crystal & case & method & remark & result \\
\hline
amorphous InGaZnO4 of low density (5.53 g/cm³) & O atom (of a hydroxyl; neighbours Ga at 1.92 Å (which has 5 O), Zn at 2.09 Å (4 O), Zn at 2.13 Å (4 O); H at 0.979 Å; 0.98 Å from the defect) at interstitial H (charge +1; as a hydroxyl; nearest metals Zn at 2.4 Å, Zn at 2.4 Å, Zn at 2.4 Å, Ga at 2.4 Å and In at 2.7 Å) & HSE06 ΔSCF on r²SCAN geometries & a learned potential made the glass; without the cell's charged background, about 0.2 eV higher per unit of positive charge & O 1s chemical shift in binding energy, referenced to the average of all O sites in the defect-free film 1.75 eV \\
bare Ru(0001) & reaction Et* → CH2=CH2* + H* (ligand's decomposition on a metal; following C2H6 → Et* + H), 1.01 nm² cell & r²SCAN+rVV10 & - & transition-state interatomic distance of the C–H bond broken in the reaction 1.49 Å; lower bound on ν$_{imag}$ at the transition state 900 1/cm \\